First-principles data

formula; system; theory; remark; interatomic distance between bonded N and C atoms [Å]; interatomic distance between bonded N and Hf atoms [Å]; H···A hydrogen-bond length (accepted from O) [Å]; height z (z = 0 at the top heavy atom of the adsorbate-free surface) [Å]
α-cristobalite SiO2(101) with 4.9 single silanols per nm²; "N atom (in C9H17HfN2O3; bonded to 2 C and Hf; accepting an H bond from O; one of 2 alike) of the adsorbed product of the step O-Hf(C5H5)(NMe2)2* + O3 → O-Hf(C5H5)(NMe2)(NMeCH2-OOOH)* (earlier: HfCp(NMe2)3 binds at O-H and loses NMe2 as HNMe2), coverage 0.61 per nm²"; r2SCAN+rVV10; the product may have lower forms; 1.46; 2.10; 1.66; 2.0